Calculated properties

Crystal; Case; Theory; Remark; Result
fluorine-modified α-Al₂O₃(1-102) (1.6 O/nm² of the bare surface replaced, each by 2 F); reaction O(surface) + 2 HF(g) → 2 F(surface) + H2O(g), cell area 1.22 nm²; r²SCAN+rVV10; "not checked against measurements; a rebuilt layer, which a real surface needn't reach"; "cumulative average reaction energy up to this coverage, starting from zero -2.22 eV; coverage-averaged reaction energy, 0.8 nm⁻² → this coverage -2.24 eV"
GaN(10-10) with one OH on each top Ga and one H on each top N, after 1.0 OH per nm² are replaced by Cl; reaction OH(surface) + 1/2 Cl2(g) → Cl(surface) + 1/2 O2(g) + 1/2 H2(g), cell area 0.99 nm²; RPBE//r²SCAN+rVV10; not checked against measurements; cumulative average reaction energy up to this coverage, starting from zero 1.00 eV
Ge(110) with top-site H termination (one H per top Ge atom) and 6.6 Cl per nm² substituted for H; reaction H(surface) + 1/2 Cl2(g) → Cl(surface) + 1/2 H2(g), cell area 1.36 nm²; RPBE//r²SCAN+rVV10; r2SCAN+rVV10 missed its lab check on metals; cumulative average reaction energy up to this coverage, starting from zero -1.20 eV
initially bare Si(100), with buckled dimers (p(2×2)), after adsorbing 10.2 S per nm²; reaction H2S(g) → S(surface) + H2(g), 1.18 nm² cell; HSE06//r²SCAN+rVV10; "r2SCAN+rVV10 missed its lab check on metals; a rebuilt layer, which a real surface needn't reach"; cumulative average reaction energy up to this coverage, starting from zero -1.18 eV
Ag(111) slab, initially bare, with Br surface coverage of 1.2 atoms per square nanometre; reaction Br(g) → Br(surface), cell area 0.86 nm²; RPBE//r²SCAN+rVV10; r2SCAN+rVV10 missed its lab check; cumulative average reaction energy up to this coverage, starting from zero -2.19 eV
TiSi₂(C54)(001), rearranged from the bare surface, at 0.6 adsorbed N per nm²; reaction N(g) → N(surface), cell area 1.57 nm²; rev-vdW-DF2//r²SCAN+rVV10; "not checked against measurements; a rebuilt layer, which a real surface needn't reach"; cumulative average reaction energy up to this coverage, starting from zero -6.64 eV
β-Si₃N₄(10-10) (bare starting surface) after loss of 0.8 N/nm² and uptake of 3 Br per N lost; reaction N(surface) + 3/2 Br2(g) → 3 Br(surface) + 1/2 N2(g), cell area 1.32 nm²; r²SCAN+rVV10; "not checked against measurements; a rebuilt layer, which a real surface needn't reach"; cumulative average reaction energy up to this coverage, starting from zero -7.68 eV
initially bare rutile GeO2(110), after replacing 2.8 O per nm² by S; reaction O(surface) + H2S(g) → S(surface) + H2O(g), cell area 1.07 nm²; HSE06//r²SCAN+rVV10; "not checked against measurements; sensitive to the slab's thickness"; "cumulative average reaction energy up to this coverage, starting from zero 0.11 eV; coverage-averaged reaction energy, 1.9 nm⁻² → this coverage 0.28 eV"